We ran r2SCAN+rVV10 on a C atom (in C6H19N3OTa; bonded to 3 H and N; one of 6 alike) of the adsorbed product of the step O-Ta(NMe2)4* + H2O → O-Ta(NMe2)3(OH)* + HNMe2 (earlier: Ta(NMe2)5 binds at O-H and loses NMe2 as HNMe2) on (101) surface of α-cristobalite SiO2 with a single-silanol density of 4.9 nm⁻² (at a coverage of 0.61/nm²) (remark: the product may have lower forms) and found that its shortest C–H bond length is 1.09 Å, its length of the longest carbon–hydrogen bond is 1.10 Å, its C–N bond length is 1.45 Å and its z − z(top heavy atom of the adsorbate-free surface) is 3.5 Å.